Calculations on orthorhombic K$_{3}$S$_{4}$Sb (+1% biaxial strain in the (001) plane) with PBE yield an electron effective mass of 0.57 m_e.
Calculations on Ga$_{3}$N$_{5}$Y$_{2}$ (R-3m) with MACE-MPA-0 (machine-learned potential) yield an elastic constant C11 of 249.2 GPa, an elastic constant C12 of 127.1 GPa, an elastic constant C13 of 82.59 GPa, an elastic constant C33 of 324.4 GPa and an elastic constant C44 of 48.58 GPa.
With PBEsol, we obtain for AgCdCu (Imma) (+1.5% uniaxial strain along [001]) a calculated band gap of 0.00 eV.
With PBE+D3, we obtain for AlAs$_{3}$GaIn (Cm) a volume of 25.4 Å³/atom.
With LDA, we obtain for zinc-blende GeSi (+0.8% biaxial strain in the (110) plane) a calculated smallest direct gap of 1.282 eV.
Calculations on CdMn$_{2}$Te$_{4}$Zn (Cm) (-1% biaxial strain in the (001) plane) with PBEsol yield a lattice constant a of 14.46 Å, a lattice constant b of 4.390 Å, a lattice constant c of 7.795 Å, a density of 5.429 g/cm³, a mean distance to the nearest neighbour of 2.674 Å and a shortest distance from Cd to its first shell of neighbours of 2.801 Å.
Calculations on AlN$_{4}$Sc$_{3}$ (P4/mmm) with r²SCAN (remark: without LO-TO splitting) yield a highest zone-center phonon of 774 cm-1.
Calculations on face-centered cubic Au (-2.25% biaxial strain in the (001) plane, other dimensions held) with EAM (force field) yield an energy relative to the unstrained cell of 19.74 meV/atom and a mean in-plane stress, positive in tension of -8.782 GPa.